DFT results

Ag<sub>6</sub>ZnSb (P-1) / r²SCAN / V<sub>zz</sub>(Zn) 6.58 ×10²¹ V/m² / asymmetry parameter η of the Zn EFG tensor 0.50 / unsigned quadrupole coupling constant (QCC) of Zn 19.4 MHz / highest NQR transition frequency for Zn 5.57 MHz / V<sub>zz</sub>(Sb) 8.60 ×10²¹ V/m² / asymmetry parameter η of the Sb EFG tensor 0.28
Au<sub>5</sub>GaBi (P4/mmm) / r²SCAN / V<sub>zz</sub>(Ga) 0.72 ×10²¹ V/m² / asymmetry parameter η of the Ga EFG tensor 0.00 / unsigned quadrupole coupling constant (QCC) of Ga 2.97 MHz / highest NQR transition frequency for Ga 1.49 MHz / V<sub>zz</sub>(Bi) 23.0 ×10²¹ V/m² / asymmetry parameter η of the Bi EFG tensor 0.00
MnRh<sub>2</sub>Al<sub>3</sub> (P4/mmm) / r²SCAN / V<sub>zz</sub>(Mn) 2.61 ×10²¹ V/m² / asymmetry parameter η of the Mn EFG tensor 0.00 / unsigned quadrupole coupling constant (QCC) of Mn 20.8 MHz / highest NQR transition frequency for Mn 6.25 MHz / V<sub>zz</sub>(Rh) 3.02 ×10²¹ V/m² / asymmetry parameter η of the Rh EFG tensor 0.00
YMg<sub>2</sub>SnN (P4/mmm) / r²SCAN / V<sub>zz</sub>(Sn) 8.54 ×10²¹ V/m² / asymmetry parameter η of the Sn EFG tensor 0.00 / V<sub>zz</sub>(N) -4.16 ×10²¹ V/m² / asymmetry parameter η of the N EFG tensor 0.00 / unsigned quadrupole coupling constant (QCC) of N 2.06 MHz / highest NQR transition frequency for N 1.54 MHz
MgZn<sub>2</sub>Mn<sub>3</sub>O<sub>8</sub> (P1) / r2SCAN+U / V<sub>zz</sub>(Mg) 1.36 ×10²¹ V/m² / asymmetry parameter η of the Mg EFG tensor 0.55 / unsigned quadrupole coupling constant (QCC) of Mg 6.53 MHz / highest NQR transition frequency for Mg 1.86 MHz
Na3Ba2PaTe6 (C2/m) / r2SCAN+rVV10 / V<sub>zz</sub>(Ba) 3.21 ×10²¹ V/m² / asymmetry parameter η of the Ba EFG tensor 0.26 / unsigned quadrupole coupling constant (QCC) of Ba 18.3 MHz / highest NQR transition frequency for Ba 9.27 MHz / V<sub>zz</sub>(Pa) -5.84 ×10²¹ V/m² / asymmetry parameter η of the Pa EFG tensor 0.48
Bi<sub>6</sub>SnO<sub>12</sub> (R-3) / r²SCAN / V<sub>zz</sub>(Bi) 14.4 ×10²¹ V/m² / asymmetry parameter η of the Bi EFG tensor 0.91 / unsigned quadrupole coupling constant (QCC) of Bi 147 MHz / highest NQR transition frequency for Bi 22.7 MHz / V<sub>zz</sub>(Sn) 3.87 ×10²¹ V/m² / asymmetry parameter η of the Sn EFG tensor 0.00
Ti<sub>3</sub>Ni<sub>2</sub>Zn<sub>3</sub> (P-62m) / r²SCAN / V<sub>zz</sub>(Ti) 3.28 ×10²¹ V/m² / asymmetry parameter η of the Ti EFG tensor 0.51 / unsigned quadrupole coupling constant (QCC) of Ti 19.6 MHz / highest NQR transition frequency for Ti 4.09 MHz / V<sub>zz</sub>(Ni) 3.79 ×10²¹ V/m² / asymmetry parameter η of the Ni EFG tensor 0.00